| Crystal | Method | d_reactant(Ta-Br), leaving ligand [Å] | Total Wiberg-Mayer bond order to the leaving ligand | Reciprocal of the compliance constant of the bond that breaks [N/m] | QTAIM charge of the leaving ligand in the reactant [e] | Electronic dissociation energy with fragments kept at their geometries in the reactant [kJ/mol] |
|---|---|---|---|---|---|---|
| gas-phase reaction TaBr4 → TaBr3 + Br | PBE0-D3(BJ) | 2.410 | 1.10 | 237 | -0.50 | 423 |